First-principles data

Crystal, Symmetry, Functional, Result
Y(SeO3)F, No. 14, r2SCAN, "electrons per atom (filled shells, Y 4d) 1.1; band centre from the valence band top (filled shells, Y 4d) -3.51 eV; electrons per atom (filled shells, Se 4p) 2.1; band centre from the valence band top (filled shells, Se 4p) -4.67 eV; electrons per atom (filled shells, O 2p) 4.9; band centre from the valence band top (filled shells, O 2p) -2.55 eV"
Rb4CaZn3F12, No. 229, r2SCAN, energy above hull 4 meV/atom; cohesive energy 4.05 eV/atom; density 4.55 g/cm³
TiV2C3, C2/m, r2SCAN, mean interband ε2 from 800 to 2500 nm 21
Tl2Mn(H2P2O7)2·2H2O, No. 2, r²SCAN+U, hole mass (at 15° from c) 38 m_e
HfZr2C3, No. 12, r2SCAN, calculated band gap with spin-orbit coupling 0.00 eV
Cs2BaP4O12, No. 82, r2SCAN, quadrupole coupling size (Ba) 33.1 MHz; highest NQR line (Ba) 16.5 MHz; field gradient Vzz (P) -8.26 ×10²¹ V/m²; field gradient's asymmetry (P) 0.60
K3BiPu2Te6, C2/m, r²SCAN+rVV10, largest spin moment within a sphere 4.97 μB
Ag2Au4Sb, No. 139, r2SCAN, absorption of a small sphere in water (400 to 700 nm) 18 μm²/μm³; absorption of a small sphere in water (700 to 1350 nm) 3.4 μm²/μm³